First-principles data

Task: estimate the r2SCAN on r2SCAN+rVV10 geometries result for a surface Al atom (bonded to 4 O, and to N of the adsorbate; 1.6 Å below the adsorbate-free surface's top heavy atom) beside intact adsorbed pyridine on hydroxylated α-Al₂O₃(0001) surface with 5.1 terminal and 5.1 bridging OH groups per nm² (at a coverage of 0.73/nm²) (remark: a bond of the surface opens).
Answer: ground-state q_Bader(Al) 2.49 e and final-state Bader charge of Al, including the core-hole charge 2.94 e